{"formula": "ordered In₀.₇₅Ga₀.₂₅Se₀.₅S₀.₅", "sg": "R3m, rhombohedral", "case": "at 3 GPa", "xc": "HSE06+D3(BJ)", "remark": "without LO-TO splitting", "highest zone-center phonon frequency [cm-1]": 317}
{"formula": "GeBi₂SeTe₃", "sg": "R3m, rhombohedral", "xc": "BEEF-vdW", "remark": "without LO-TO splitting", "highest zone-center phonon frequency [cm-1]": 171}
{"formula": "Sc₂S₂Te", "sg": "P3̄m1, trigonal", "xc": "optB88-vdW", "remark": "without LO-TO splitting", "highest zone-center phonon frequency [cm-1]": 315}
{"formula": "Ca₂HfTaSb₄", "sg": "P2/m, monoclinic", "xc": "HSEsol", "remark": "without LO-TO splitting", "highest zone-center phonon frequency [cm-1]": 218}
{"formula": "Mg₂V₂Zr", "sg": "I4/mmm, tetragonal", "xc": "PET-OMAD-S (machine-learned potential)", "remark": "not the ground state; without LO-TO splitting", "highest zone-center phonon frequency [cm-1]": 252}
{"formula": "Cu2PS4", "sg": "I-42m", "case": "+2.4% biaxial strain in the (001) plane", "xc": "DFT-PBEsol", "remark": "without LO-TO splitting", "highest zone-center phonon frequency [cm-1]": 511}
{"formula": "Rb₂LiBi", "sg": "Cmcm, orthorhombic", "case": "-2% biaxial strain in the (001) plane", "xc": "PET-OMat-S (machine-learned potential)", "remark": "without LO-TO splitting", "highest zone-center phonon frequency [cm-1]": 400}
{"formula": "HfPdGeSi", "sg": "Pmn2₁, orthorhombic", "xc": "DFT-PBEsol", "remark": "without LO-TO splitting", "highest zone-center phonon frequency [cm-1]": 356}
{"formula": "CaBeZnTe₃", "sg": "P3m1, trigonal", "xc": "PET-MAD-S 1.6 (machine-learned potential)", "remark": "without LO-TO splitting", "highest zone-center phonon frequency [cm-1]": 438}
{"formula": "ordered KSrAs₀.₅P₀.₅", "sg": "P4̄m2, tetragonal", "xc": "PET-OMat-S (machine-learned potential)", "remark": "without LO-TO splitting", "highest zone-center phonon frequency [cm-1]": 188}
{"formula": "K₂BeO₂", "sg": "I4/mmm, tetragonal", "xc": "DFT-PBEsol", "remark": "without LO-TO splitting", "highest zone-center phonon frequency [cm-1]": 1418}
{"formula": "BaScLiSSe₂", "sg": "Cmcm, orthorhombic", "case": "-1% biaxial strain in the (100) plane", "xc": "DFT-r2SCAN", "remark": "without LO-TO splitting", "highest zone-center phonon frequency [cm-1]": 441}
{"formula": "ordered Rb₀.₅K₀.₅CaSb", "sg": "P4mm, tetragonal", "xc": "DFT-PBEsol", "remark": "without LO-TO splitting", "highest zone-center phonon frequency [cm-1]": 199}
{"formula": "ordered W₀.₅Mo₀.₅Si₀.₅Ge₁.₅", "sg": "Cm, monoclinic", "case": "+1% uniaxial strain along [100], other dimensions held", "xc": "DFT-PBEsol", "remark": "without LO-TO splitting", "highest zone-center phonon frequency [cm-1]": 343}
{"formula": "GeBi₂Se₄", "sg": "R3m, rhombohedral", "xc": "rVV10", "remark": "without LO-TO splitting", "highest zone-center phonon frequency [cm-1]": 188}
{"formula": "ordered Pt₃Si₀.₅Ge₁.₅", "sg": "C2/m, monoclinic", "case": "-0.8% uniaxial strain along [100]", "xc": "DFT-PBEsol", "remark": "without LO-TO splitting", "highest zone-center phonon frequency [cm-1]": 267}